Computed values

According to DFT (r2SCAN), a F_O-Hf_Ge pair in quartz-type GeO2 (lowest-energy structure taken separately for each charge) (remark: not checked against measurements) has a relaxation volume (charge +1, Fermi level at the valence band top) of 9.8 Å³, a relaxation volume (charge +1, Fermi level at the conduction band bottom) of 16.5 Å³, a slope of the formation energy with tensile biaxial strain in the (001) plane (charge +1, Fermi level at the valence band top) of -23 meV/%, a slope of the formation energy with tensile strain under uniaxial stress along [100] (charge +1, Fermi level at the valence band top, minimum over orientations) of -30 meV/% and a slope of the formation energy with tensile strain under uniaxial stress along [100] (charge +1, Fermi level at the valence band top, maximum over orientations) of 34 meV/%.